## a-SiC:H with 42 at.% H (modeled as Si₄₀C₄₄H₆₀), reaction Si-H + HF → Si-F + H2 of one molecule with one Si-H bond, at one 1.49 Å bond picked as typical, with the attacked Si bonded to 2 H and 2 C, and the leaving H to 1 Si, in the product
r²SCAN+rVV10 results
remark: the glass is a bond-switching model
Si–F distance (attacked atom to the molecule's F): 1.63 Å